DFT results

According to rev-vdW-DF2//r2SCAN+rVV10, the reaction O-H* + Sn(iPr)(NMe2)3 → O-Sn(iPr)(NMe2)2* + HNMe2 (first ligand exchange) on α-cristobalite SiO2(101) with 4.9 single silanols per nm² (1.63 nm² cell) (remark: r2SCAN+rVV10 missed its lab check on barriers; no saddle was found; other bonds change too; the barrier from the intact adsorbed state is unknown) has an overall barrier height including desorption, max(E<sub>j</sub> − E<sub>i</sub>) over all states i and later states j of 0.57 eV.
At the HSE06 ΔSCF on r2SCAN+rVV10 geometries level, a Si atom (in H5Si2; bonded to 2 H and Si, and to O of the surface) of reacted Si2H6 (split into H5Si2 (on Hf and O) and H (on Hf)) on bare monoclinic HfO2(001) (coverage 0.95 per nm²) (remark: not checked against measurements; the surface is metastable, as it has a lower form; other products may be lower) shows a Si 2p3/2 core-electron binding energy shift (ΔCEBE) relative to Si bound to 3 H and Si in an isolated Si<sub>2</sub>H<sub>6</sub> molecule of 0.54 eV.
According to r2SCAN+rVV10 on rescaled r2SCAN geometries, S bound to the Ti vacancy in pentatitanium trisilicide in P6<sub>3</sub>/mcm (ground-state Ti vacancy site, 5 Ti around S, vacancy formation counted, S referenced to gas-phase S<sub>2</sub>, removed Ti to the element) (remark: not checked against measurements; a site further from the vacancy may bind it more) has a heat of solution without zero-point correction of -0.47 eV and an energy of solution corrected for zero-point vibrations using r2SCAN frequencies of -0.43 eV.
According to optB88-vdW on rev-vdW-DF2 geometries, an ordered monolayer of the thiol C4H10S (R-SH → RS* + H*, R = butyl, H* on a surface anion) on bare β-Ga2O3(010) (2.91 molecules per nm², 2 per cell) (remark: this kind of calculation missed its lab check; such changes were mostly too negative) has a ΔΦ (vacuum level shift, no band bending) of -1.14 eV.
At the harmonic transition-state theory on r2SCAN+rVV10//rev-vdW-DF2 level, the reaction Al(C2H5)(Cp)* → Al(C2H5)* + (Cp)* on Al/Rh-terminated RhAl(110) (remark: the same calculation in rev-vdW-DF2 missed its lab check on barriers; an adsorbate's ring lies on the surface, and has nearly left its metal) shows a log10 of the forward rate constant in s⁻¹ at 200 °C of 9.7, a log10 of the forward rate constant in s⁻¹ at 300 °C of 10.4 and a log10 of the forward rate constant in s⁻¹ at 400 °C of 10.9.
According to r2SCAN+rVV10, the band of the O-H stretch of OH bonded to two Al (one mode per cell) at the reacting site after the step O-H* + RuCp2 → O-Ru(C5H5)* + CpH on hydroxylated α-Al2O3(0001), with 15.3 bridging OH per nm² (1.4 nm² cell) (remark: such values missed their lab check in r2SCAN+rVV10; the product may have lower forms) has a harmonic vibrational wavenumber ν̃ of 3809 1/cm, a Morse estimate of the anharmonic vibrational wave number of 3623 1/cm and a harmonic vibrational frequency upon H-to-D isotopic substitution of 2771 1/cm.
At the HSE06 hybrid DFT level, Ge<sub>Si</sub>-Cu<sub>i</sub> in elemental silicon-I (charge 0, spin 1/2, about C2v symmetry, nucleus: Si with 4 Si at 2.35 to 2.39 Å and 1 Cu at 2.42 Å, 2.42 Å from the atom with the most spin, mean of 2 alike) (remark: probably depends on the cell's size) shows a ∫(ρ↑ − ρ↓) dV over the atom's Voronoi cell of 0.017 electrons, a s-orbital spin population in the atom's PAW sphere of 0.003 electrons, a spin-up minus spin-down p occupation in the atom's PAW sphere of -0.001 electrons and an integrated d spin density inside the atomic PAW sphere of 0.004 electrons.
At the HSE06 (partly with r2SCAN force constants) + T-matrix and Boltzmann transport level, a Mn<sub>Ga</sub> center in wurtzite gallium(III) nitride in P6<sub>3</sub>mc (defect conc. 1E20/cm3, q = +2, 2 unpaired e⁻, excl. free-carrier scattering) (remark: the same calculation in r2SCAN missed its lab check on dopants that give free carriers; leaves out scattering by the defect's spin or reorientation; the change in the bonds probably reaches beyond the atoms calculated; from a small supercell, whose images affect the defect strongly) shows an average defect scattering rate of 1 THz phonons from mass contrast alone of 0.0019 ns⁻¹, an average defect scattering rate of 1.5 THz phonons from mass contrast alone of 0.010 ns⁻¹, an average defect scattering rate of 2 THz phonons from mass contrast alone of 0.033 ns⁻¹, an average defect scattering rate of 3 THz phonons from mass contrast alone of 0.19 ns⁻¹, an average defect scattering rate of 4 THz phonons from mass contrast alone of 0.87 ns⁻¹ and an average defect scattering rate of 6 THz phonons from mass contrast alone of 6.8 ns⁻¹.
According to r2SCAN+rVV10, the reaction HCl(g) → HCl(surface, split or whole) on AlN(0001) surface precovered with 3/4 ML NH<sub>2</sub> and 1/4 ML NH<sub>3</sub> atop Al, with 2.0 HCl per nm² then adsorbed (1.00 nm² slab cell) (remark: not checked against measurements; a rebuilt layer, which a real surface needn't reach; the polar slab has an unscreened field) has a mean energy of reaction for building up this coverage from zero of -1.57 eV and an interval-averaged reaction energy (coverage from 1.0/nm² to the current coverage) of -1.68 eV.
According to HSE06 on r2SCAN+rVV10 geometries, wurtzite AlN with Hf on 2.08% of the cation sites and C on 2.08% of the anion sites (stress-free, one quasi-random Al47HfCN47 cell, uniform polarization reversal through the layered hexagonal structure) (remark: not checked against measurements) has a switching barrier E<sub>b</sub> of 213.6 meV per formula unit.
According to r2SCAN meta-GGA, zirconium oxide in P2<sub>1</sub>/c (tensile loading ∥ [001], lateral and shear stresses relaxed, baddeleyite structure, a < b < c, monoclinic angle β = 99°) (remark: past the peak, where the crystal may have given way) has a Zr-O bond length (most elongated bond of this type) under a tensile strain of 8.4% of 2.558 Å.
At the optB88-vdW//rev-vdW-DF2 level, Al(CH3)2 adsorbed on Al-terminated γ-TiAl(110) precovered with 4.4 N(CH3)2 per nm² (slab cell with a surface area of 1.37 nm²) (remark: the same calculation in rev-vdW-DF2 missed its lab check on clean surfaces; the layer rearranges into a higher form than its reference, and a lower one may exist; an adsorbed state may be short-lived) shows a ΔE<sub>ads</sub> relative to the clean surface (positive = weaker adsorption) of 0.22 eV.